Computed values

PBE+D3 gives substitutional silicon on the nitrogen site in a sheet of BN (1 of 16 replaced) a net spin magnetic moment per cell of 1 μ_B and a maximum atom-resolved spin moment of 0.150 μ_B.
HSE03 gives an atomically thin sheet of Zr2S2TeSe a calculated energy band gap of 0.64 eV.
PBEsol gives a neutral vacant aluminum site in Ga3AlN4 in #215 (32 atoms per supercell, pure elements as reference) a formation energy of 9.32 eV.
PBEsol gives a neutral Mo vacancy in WMoN2 in P63/mmc (32-atom cell, from the pure elements) a formation energy of 0.74 eV.
r2SCAN gives a (100)-oriented GaAl5 surface in #12 (18.1 Å slab) a work function φ of 4.30 eV.
LDA predicts that HfW2MoN4 in #6 has a formation enthalpy of -0.99 eV per atom.
LDA predicts that C40 NbGe2 (remark: doubtful: it includes the strain energy of another functional's geometry) has a formation enthalpy of -0.44 eV per atom. Experimentally, it has a formation enthalpy of -87.1 kJ/mol (hexagonal, 298 K, derived from disproportionation temperature and thermodynamic data).
PBEsol gives a (110)-oriented TiSi surface in #225 (3.6 Å slab) a work function φ of 4.63 eV.
LDA gives substitutional indium on the tin site (site 1 of 2) in Ag5HgSn2 in #6 (1 of 8 replaced) an electronic density of states near the Fermi level (within about 0.4 eV) of 0.262 states/eV per atom.
PBE+D4 predicts that Ca2GaSb in #38 (remark: doubtful: it includes the strain energy of another functional's geometry) has a formation enthalpy of -0.62 eV per atom.
PBE+D3(BJ) predicts that the (110) surface of MgO in Fm-3m (9.0 Å film) has an E_vac − E_CBM of 2.64 eV. Measurements on MgO (Fm-3m) find an electron affinity of 1.2 eV.
PBE predicts that a (100)-oriented film of SnSiO4 (thickness ≈ 9 Å, indices referred to the ordered cell, S substituted for the outermost O) has an IP of 6.25 eV.
PBE gives substitutional indium on the titanium site (site 2 of 2) in hexagonal BaTiO3 (1 of 6 replaced) a substitution energy E_sub of 6.30 eV.
PBEsol predicts that Mg2CdZnTeSO2 in #6 (remark: doubtful: the cell and its end members may not have kept one structure) has an energy relative to the composition-weighted average of Mg2CdZnS2O2 and Mg2CdZnTe2O2 in their Pm forms of 54.05 meV per atom.
r2SCAN gives SnSiGe2 in #156 an electronic density of states near the Fermi level (within about 0.2 eV) of 0.025 states/eV per atom.
SevenNet-l3i5 (machine-learned potential) predicts that VTaO4 in Pmn21 has a cell volume per atom of 11.6 Å^3/atom.